A Zn atom (bonded to 5 O; 2.81 Å from the defect) at interstitial H (charge +1; as a hydroxyl; nearest metals Zn at 2.4 Å, Zn at 2.5 Å, Ga at 2.6 Å, In at 2.8 Å and Zn at 2.8 Å) in melt-quenched amorphous InGaZnO$_4$ (quench rate 270 K/ps) was studied in LAK on r2SCAN geometries (remark: such values missed their lab check; a learned potential made the glass; includes a lasting rearrangement of the glass), where its quadrupole coupling C_Q of ⁶⁷Zn equals 14.1 MHz.